With r²SCAN, we obtain for Mg2Pd6Te (P-62m) an elastic constant C$_{11}$ of 187 GPa, an elastic constant C$_{12}$ of 115 GPa, an elastic constant C$_{13}$ of 97.9 GPa, an elastic constant C$_{33}$ of 149 GPa and an elastic constant C$_{44}$ of 38.3 GPa.